Simulation summary

crystal & system & theory & remark & result \\
\hline
freestanding Hf$_{0.5}$Zr$_{0.5}$O$_2$ membrane with (100) faces and 8 cation layers, derived from the tetragonal P42/nmc polymorph & bare 1×2 slab, Hf and Zr on alternating cation planes, indices based on a 3.6 × 3.6 × 5.2 Å unit cell & r2SCAN+rVV10 & not checked against measurements; it may have no barrier to the lower form; only metastable; the k-mesh can miss a band edge & ionisation energy I measured to the upper of the slab's two vacuum levels 6.11 eV; ionization potential (IP) at the face with the lower vacuum level 5.73 eV; electron affinity (E$_{vac}$ − E$_C$), higher-E$_{vac}$ face 2.60 eV; electron affinity E$_{ea}$ of the termination with the lower vacuum energy 2.23 eV; theoretical band gap (counting any surface states) 3.50 eV \\
free-standing GeO$_2$ in the rutile structure (P42/mnm, (110) slab, thickness = 6 cation layers) & 1 Si (on Ge) per 36 Å² 2×1 cell, clean faces, dopants in the first cation layer & r2SCAN+rVV10 & not checked against measurements; the k-mesh can miss a band edge & ionisation potential of the dopant-side surface 8.16 eV; ionization energy (IE) on the side opposite the dopants 8.04 eV; EA (surface nearest the dopants) 6.14 eV; EA (far face) 6.01 eV; theoretical band gap (counting any surface states) 2.03 eV \\
a free-standing (100) film of 8 cation layers cut from rock salt (Fm-3m) GaN & 2×2 cell, with 2 HF taken up on each face per 36 Å² cell & one-shot HSE06 on r2SCAN+rVV10 orbitals and geometries & not checked against measurements; the film left that phase as it relaxed, and what it became depends on the search; sensitive to the arrangement of H; the k-mesh can miss a band edge & mean ionization potential (IP) of the top and bottom surfaces 8.00 eV; electron affinity χ (two-surface average) 5.38 eV; theoretical band gap (counting any surface states) 2.62 eV \\
self-standing CeO$_2$(100) film of 6 cationic layers derived from the bulk Fm-3m fluorite structure & 1 O replaced by NH on each surface per 29 Å² cell & r2SCAN+rVV10 & not checked against measurements; sensitive to the arrangement of H; the k-mesh can miss a band edge & mean ionization potential (IP) of the top and bottom surfaces 5.71 eV; electron affinity χ (two-surface average) 4.62 eV; theoretical band gap (counting any surface states) 1.09 eV \\
substrate-free ZrO$_2$ film with a thickness of 6 cation layers, cut parallel to the (001) plane of the polar Pca21 crystal & P ∥ c, 1×2 supercell of area 53 Å², 2 OH⁻/H⁺ adsorbate pairs on the +/− polar faces, 1 Be on Zr sites plus 1 V_O, dopants in the first cation layer at the + face & r2SCAN+rVV10 & not checked against measurements; includes a lasting rearrangement of the host; sensitive to the arrangement of H; the k-mesh can miss a band edge & IP of the P+ surface 6.82 eV; IP (P⁻ surface) 5.71 eV; electron affinity E$_{vac}$ − E$_C$ on the side with positive bound polarization charge 2.83 eV; P− surface electron affinity 1.72 eV; theoretical band gap (counting any surface states) 3.99 eV \\
M-phase (P21/c) HfO$_2$ ($\bar{1}$11) film with 6 layers of metal ions and vacuum on both sides & 2 H$_2$O per face per 44 Å² cell, with 2 Y substituting Hf and 1 O vacancy in the same cell, dopants in the first cation layer & r2SCAN+rVV10 & not checked against measurements; includes a lasting rearrangement of the host; sensitive to the arrangement of H; the k-mesh can miss a band edge & ionisation potential of the dopant-side surface 6.11 eV; ionization energy (IE) on the side opposite the dopants 6.53 eV; EA (surface nearest the dopants) 1.49 eV; EA (far face) 1.91 eV; theoretical band gap (counting any surface states) 4.62 eV \\
substrate-free Hf$_{0.5}$Zr$_{0.5}$O$_2$ film with a thickness of 6 cation layers, cut parallel to the (010) plane of the polar Pca21 crystal & polar axis c, Hf and Zr in alternate planes, 2×1 cell, bare, doped with 1 Sr for Hf and 1 O vacancy per 53 Å² cell, dopants in the second cation layer & r2SCAN+rVV10 & not checked against measurements; the k-mesh can miss a band edge & ionisation potential of the dopant-side surface 7.35 eV; ionization energy (IE) on the side opposite the dopants 8.11 eV; EA (surface nearest the dopants) 3.16 eV; EA (far face) 3.92 eV; theoretical band gap (counting any surface states) 4.19 eV \\
a free-standing (101) film of 6 cation layers cut from tetragonal (P42/nmc) ZrO2 & indexed on a 3.6 × 3.6 × 5.2 Å cell, bare, doped with 1 Ce for Zr per 45 Å² cell, dopants in the outermost cation layer & r2SCAN+rVV10 & not checked against measurements; the k-mesh can miss a band edge & ionisation potential of the dopant-side surface 6.79 eV; ionization energy (IE) on the side opposite the dopants 7.14 eV; EA (surface nearest the dopants) 4.76 eV; EA (far face) 5.11 eV; theoretical band gap (counting any surface states) 2.03 eV \\
M-phase (P21/c) ZrO$_2$ (001) film with 6 layers of metal ions and vacuum on both sides & 2×1 cell with bare faces: 1 Sr substituted for Zr, 1 V_O, 54 Å² cell, dopant layer = 2nd cation layer from the surface & r2SCAN+rVV10 & not checked against measurements; the k-mesh can miss a band edge & ionisation potential of the dopant-side surface 7.09 eV; ionization energy (IE) on the side opposite the dopants 8.11 eV; EA (surface nearest the dopants) 2.87 eV; EA (far face) 3.89 eV; theoretical band gap (counting any surface states) 4.22 eV \\
freestanding (110)-oriented film of TiO$_2$ in the α-PbO$_2$ structure (Pbcn, 4 cation layers thick) & indices for (a, b, c) = (4.5, 5.5, 4.9) Å, 2 HF(ads) per 35 Å² on each side & one-shot HSE06 on r2SCAN+rVV10 orbitals and geometries & this method missed its lab check; sensitive to the arrangement of H; the k-mesh can miss a band edge & ionisation energy from the bulk band edge (mean of both faces) 8.76 eV \\
a free-standing (-111) film of 6 cation layers cut from monoclinic (P21/c) Hf0.5Zr0.5O2 & Hf and Zr in alternate planes, 2×1 cell, bare, doped with 2 Y for Hf and 1 O vacancy per 88 Å² cell, dopants in the middle layers & r2SCAN+rVV10 & not checked against measurements; the k-mesh can miss a band edge & ionisation energy I measured to the upper of the slab's two vacuum levels 6.88 eV; ionization potential (IP) at the face with the lower vacuum level 6.71 eV; electron affinity (E$_{vac}$ − E$_C$), higher-E$_{vac}$ face 3.14 eV; electron affinity E$_{ea}$ of the termination with the lower vacuum energy 2.97 eV; theoretical band gap (counting any surface states) 3.74 eV \\
a free-standing (110) film of 6 cation layers cut from rutile (P42/mnm) TiO2 & 2×1 cell, bare, doped with 2 Ga for Ti and 1 O vacancy per 38 Å² cell, dopants in the second cation layer & r2SCAN+rVV10 & not checked against measurements; the k-mesh can miss a band edge & ionisation potential of the dopant-side surface 8.05 eV; ionization energy (IE) on the side opposite the dopants 7.65 eV; EA (surface nearest the dopants) 5.71 eV; EA (far face) 5.30 eV; theoretical band gap (counting any surface states) 2.35 eV \\
substrate-free ZrO$_2$ film with a thickness of 8 cation layers, cut parallel to the (110) plane of the polar Pca21 crystal & polarization along c, fluorine substituted for oxygen 2:1 on both surfaces, 3 O replaced per surface per 37 Å² cell & r2SCAN+rVV10 & not checked against measurements; it may have no barrier to the lower form; only metastable; the k-mesh can miss a band edge & mean ionization potential (IP) of the top and bottom surfaces 9.73 eV; electron affinity χ (two-surface average) 5.27 eV \\
free-standing SnO$_2$ in the rutile structure (P42/mnm, (110) slab, thickness = 6 cation layers) & 2×1 cell, bare, doped with 2 N for O and 1 O vacancy per 43 Å² cell, dopants in the outermost cation layer & one-shot HSE06 on r2SCAN+rVV10 orbitals and geometries & not checked against measurements; the k-mesh can miss a band edge & ionisation potential of the dopant-side surface 7.29 eV; ionization energy (IE) on the side opposite the dopants 7.78 eV; EA (surface nearest the dopants) 5.79 eV; EA (far face) 6.27 eV; theoretical band gap (counting any surface states) 1.51 eV \\
a free-standing (101) film of 6 cation layers cut from tetragonal (P42/nmc) Hf0.5Zr0.5O2 & indexed on a 3.6 × 3.6 × 5.2 Å cell, Hf and Zr in alternate planes, bare, doped with 1 Be for Hf and 1 O vacancy per 45 Å² cell, dopants in the outermost cation layer & r2SCAN+rVV10 & not checked against measurements; the doped film is only metastable; the k-mesh can miss a band edge & ionisation potential of the dopant-side surface 6.53 eV; ionization energy (IE) on the side opposite the dopants 6.62 eV; EA (surface nearest the dopants) 2.68 eV; EA (far face) 2.77 eV; theoretical band gap (counting any surface states) 3.85 eV \\
vacuum-separated HfO$_2$ (100) slab containing 6 cation planes and constructed from the cubic structure (space group Fm-3m) & 1 H$_2$O adsorbed on each surface per 25 Å² cell & one-shot HSE06 on r2SCAN+rVV10 orbitals and geometries & not checked against measurements; the film left that phase as it relaxed, and what it became depends on the search; sensitive to the arrangement of H; the k-mesh can miss a band edge & mean ionization potential (IP) of the top and bottom surfaces 7.54 eV; electron affinity χ (two-surface average) 1.59 eV; theoretical band gap (counting any surface states) 5.95 eV \\
free-standing α-Al$_2$O$_3$(0001) slab (corundum, R$\bar{3}$c) with 7 cation layers & p(2×2), bare surfaces, 1 In_Al per 78 Å² cell in the top cation layer, hkl on a = 4.8, b = 4.8, c = 13.0 Å & r2SCAN+rVV10 & not checked against measurements; the k-mesh can miss a band edge & ionisation potential of the dopant-side surface 5.96 eV; ionization energy (IE) on the side opposite the dopants 6.47 eV; EA (surface nearest the dopants) 2.84 eV; EA (far face) 3.35 eV; theoretical band gap (counting any surface states) 3.12 eV \\
substrate-free film of 6 cation layers cut parallel to (0001) from a wurtzite-type ZnO crystal (P63mc) & 2×2 slab, positive and negative faces covered with NH$_2$⁻ and H⁺, respectively, at 4 per 36 Å² each & r2SCAN+rVV10 & the same calculation in HSE06 missed its lab check; some molecules are loosely bound and turn easily; sensitive to the arrangement of H; the k-mesh can miss a band edge & ionization energy from the bulk VBM at the positive polar surface 4.10 eV; IP (bulk VBM, P⁻ surface) 4.21 eV \\
a free-standing (100) film of 6 cation layers cut from polar orthorhombic (Pca21) HfO2 & polar axis c, 1×2 cell, bare, doped with 2 Sm for Hf and 1 O vacancy per 51 Å² cell, dopants in the outermost cation layer & r2SCAN+rVV10 & not checked against measurements; the doped film is only metastable; the k-mesh can miss a band edge; 4f levels left out & ionisation potential of the dopant-side surface 6.23 eV; ionization energy (IE) on the side opposite the dopants 7.67 eV; EA (surface nearest the dopants) 2.15 eV; EA (far face) 3.59 eV; theoretical band gap (counting any surface states) 4.08 eV \\
M-phase (P21/c) ZrO$_2$ ($\bar{1}$11) film with 6 layers of metal ions and vacuum on both sides & 2 substitutional Lu (Zr site, second cation layer) and 1 V_O per 44 Å² supercell, clean slab & one-shot HSE06 on r2SCAN+rVV10 orbitals and geometries & not checked against measurements; includes a move of the O vacancy to the surface; the k-mesh can miss a band edge; 4f levels left out & ionisation potential of the dopant-side surface 6.88 eV; ionization energy (IE) on the side opposite the dopants 7.59 eV; EA (surface nearest the dopants) 1.79 eV; EA (far face) 2.50 eV; theoretical band gap (counting any surface states) 5.09 eV \\
free-standing TiO$_2$ in the rutile structure (P42/mnm, (110) slab, thickness = 6 cation layers) & Dy-doped on Ti sites in a 2×1 cell, 2 Dy and 1 O vacancy per 38 Å² cell, bare, dopants in the middle layers & r2SCAN+rVV10 & not checked against measurements; the k-mesh can miss a band edge; 4f levels left out & ionisation energy I measured to the upper of the slab's two vacuum levels 7.81 eV; ionization potential (IP) at the face with the lower vacuum level 7.13 eV; electron affinity (E$_{vac}$ − E$_C$), higher-E$_{vac}$ face 5.86 eV; electron affinity E$_{ea}$ of the termination with the lower vacuum energy 5.19 eV; theoretical band gap (counting any surface states) 1.94 eV \\
a free-standing (111) film of 6 cation layers cut from polar orthorhombic (Pca21) HfO2 & polar axis c, with 1 × (OH⁻ added on the positive face and H⁺ added on the negative face), doped with 2 Al for Hf and 1 O vacancy per 45 Å² cell, dopants in the outermost cation layer at the polarization's negative face & r2SCAN+rVV10 & not checked against measurements; includes a lasting rearrangement of the host; sensitive to the arrangement of H; the k-mesh can miss a band edge & IP of the P+ surface 6.52 eV; IP (P⁻ surface) 6.91 eV; electron affinity E$_{vac}$ − E$_C$ on the side with positive bound polarization charge 2.34 eV; P− surface electron affinity 2.72 eV; theoretical band gap (counting any surface states) 4.19 eV \\
M-phase (P21/c) HfO$_2$ ($\bar{1}$11) film with 6 layers of metal ions and vacuum on both sides & with 2 H2O taken up on each face, doped with 1 Ti for Hf per 44 Å² cell, dopants in the second cation layer & one-shot HSE06 on r2SCAN+rVV10 orbitals and geometries & not checked against measurements; sensitive to the arrangement of H; the k-mesh can miss a band edge & ionisation potential of the dopant-side surface 7.37 eV; ionization energy (IE) on the side opposite the dopants 7.16 eV; EA (surface nearest the dopants) 2.28 eV; EA (far face) 2.07 eV; theoretical band gap (counting any surface states) 5.09 eV \\
free-standing TiO$_2$ in the rutile structure (P42/mnm, (110) slab, thickness = 6 cation layers) & 2×1 lateral cell (38 Å²), no adsorbates, 1 substitutional Ce at Ti sites, dopants in the film centre & r2SCAN+rVV10 & not checked against measurements; the k-mesh can miss a band edge & ionisation energy I measured to the upper of the slab's two vacuum levels 7.77 eV; ionization potential (IP) at the face with the lower vacuum level 7.34 eV; electron affinity (E$_{vac}$ − E$_C$), higher-E$_{vac}$ face 5.81 eV; electron affinity E$_{ea}$ of the termination with the lower vacuum energy 5.38 eV; theoretical band gap (counting any surface states) 1.96 eV \\